Calculated properties

Calculations on the reaction O-AlEt2* + O3 → O-AlEt(CH2CH2-OOOH)* (oxidant's insertion; following O-H* + AlEt3 → O-AlEt2* + C2H6; the grafted Al is bonded to one O and one OH of the surface) on low-cristobalite SiO2(101) with 4.9 single silanol groups per square nanometre (1.63 nm² simulation cell) with RPBE//r2SCAN+rVV10 (remark: not checked against measurements; a higher saddle may lie on the way; a lower path may exist; a spin crossing wasn't calculated; a structure isn't fully relaxed; an electron probably moves on adsorption; its electronic state is in doubt; one determinant describes ozone poorly; the surface has already gained unpaired spins) yield an activation barrier from the adsorbed state of 0.64 eV.